Calculated properties

A surface N atom (bonded to 2 H and 3 Ti; donating an H bond to Cl, donating an H bond to N; 0.2 Å above the adsorbate-free surface's top heavy atom) beside intact adsorbed AlCl3 on NH-terminated TiN(111) (1 ML of NH on the sites of the next N layer) (adsorbed at an areal density of 1.08/nm²) was studied in r²SCAN+rVV10 (remark: an idealized termination; a bond of the surface opens), where its smallest bond length d(N–H) equals 1.02 Å, its longest N–H bond length equals 1.03 Å, its smallest bond length d(N–Ti) equals 2.12 Å, its longest N–Ti bond length equals 2.26 Å, its H···N distance of the donated hydrogen bond equals 2.28 Å and its H···Cl distance of the donated hydrogen bond equals 2.30 Å.